DFT results

Within DFT (r2SCAN), NbIrP in P-62m is found to have an ε′(633 nm) of 9.9 and an ε_2 at 633 nm of 30.
Within DFT (r2SCAN), monoclinic CaHgSiO4·H2O in Cc, No. 9 is found to have an EFG tensor eigenvalue V_zz for Ca of -1.88 ×10²¹ V/m², an asymmetry parameter of the electric field gradient at Ca of 0.97, a magnitude of the Ca quadrupole coupling constant of 1.85 MHz, a highest ν_NQR(Ca) of 0.357 MHz, an EFG tensor eigenvalue V_zz for Si of -2.13 ×10²¹ V/m² and an asymmetry parameter of the electric field gradient at Si of 0.80.
tetragonal CaAg6Ga2 in P4/mmm, No. 123 was studied in DFT (r2SCAN), where its bulk modulus K equals 81 GPa.
tetragonal MgAgIn in I4mm, No. 107 was studied in DFT (r2SCAN), where its formation enthalpy equals -0.1 eV/atom.